Computed values

When the (110) face of zinc-blende BeTe (slab: large) is calculated with the study of adsorption in HSE06 (starting from r2SCAN+rVV10's structures), the HSE06 adsorption energy of CO is -0.71 eV. When the (110) face of tetragonal CuInHfS4 in P4122, tetragonal (slab: large) is calculated with the study of adsorption in HSE06 (starting from r2SCAN+rVV10's structures), the HSE06 adsorption energy of CO is -0.54 eV. When the (221) face of monoclinic Mg4HfTi3N8 in C2/m, monoclinic is calculated with the study of adsorption in HSE06 (starting from r2SCAN+rVV10's structures), the HSE06 adsorption energy of CO is -0.70 eV. We ran the study of adsorption in HSE06 (starting from r2SCAN+rVV10's structures) on the (311) surface of HgAl2S4 in Fd-3m and found that its HSE06 adsorption energy of CO is -0.64 eV. When the (110) face of tetragonal CdCoS2 in I-42d, tetragonal is calculated with the study of adsorption in HSE06 (starting from r2SCAN+rVV10's structures), the HSE06 adsorption energy of CO is -0.69 eV. When the (001) surface of Ca4GeI4 in C2/m (slab: large) is calculated with the study of adsorption in HSE06 (starting from r2SCAN+rVV10's structures), the HSE06 adsorption energy of CO is -0.27 eV. We ran the study of adsorption in HSE06 (starting from r2SCAN's structures) on the (0001) face of rhombohedral V5Al2C3 in R-3m, rhombohedral and found that its HSE06 adsorption energy of CO is -2.26 eV. We ran the study of adsorption in HSE06 (starting from r2SCAN's structures) on the (010) face of orthorhombic Ba2ZnP2 in Ibam, orthorhombic and found that its HSE06 adsorption energy of CO is -0.47 eV. When the (11-20) face of rhombohedral MnGa2O4 in R-3, rhombohedral is calculated with the study of adsorption in HSE06 (starting from r2SCAN's structures), the HSE06 adsorption energy of CO is -0.22 eV. When the (010) face of monoclinic AgCuSiSe3 in Cc, monoclinic (slab: large) is calculated with the study of adsorption in HSE06 (starting from r2SCAN's structures), the HSE06 adsorption energy of CO is -0.37 eV. When the (01-12) face of epsilon-Lu2S3 is calculated with the study of adsorption in HSE06 (starting from r2SCAN's structures), the HSE06 adsorption energy of CO is -0.45 eV. We ran the study of adsorption in HSE06 (starting from r2SCAN's structures) on the (110) surface of Mg2NiF6 in P42/mnm and found that its HSE06 adsorption energy of CO is -0.64 eV. When the (101) face of tetragonal CuZn2AlSe4 in I-42m, tetragonal (slab: large) is calculated with the study of adsorption in HSE06 (starting from r2SCAN's structures), the HSE06 adsorption energy of CO is -0.61 eV. We ran the study of adsorption in HSE06 (starting from r2SCAN's structures) on the (102) face of tetragonal CuZn2AlS4 in I-42m, tetragonal (slab: large) and found that its HSE06 adsorption energy of CO is -0.52 eV. We ran the study of adsorption in HSE06 (starting from r2SCAN's structures) on the (110) surface of chalcopyrite ZnSiP2 in I-42d and found that its HSE06 adsorption energy of CO is -0.33 eV. We ran the study of adsorption in HSE06 (starting from r2SCAN+rVV10's structures) on the (001) surface of La2Se3 in I-42d (slab: large) and found that its HSE06 adsorption energy of CO is -0.34 eV.